Calculated properties

| Crystal | Symmetry | System | Functional | Remark | Result |
|---|---|---|---|---|---|
| rhombohedral cadmium aluminate | R3m | - | MACE-MPA-0 (machine-learned potential) | without LO-TO splitting | maximum zone-center phonon frequency (no LO-TO splitting) 681 cm-1 |
| tetragonal vanadium pentoxide | I4/mmm | at 16 GPa | DFT-r2SCAN | - | electronic density of states near the Fermi level (within about 0.2 eV) 0.170 states/eV per atom |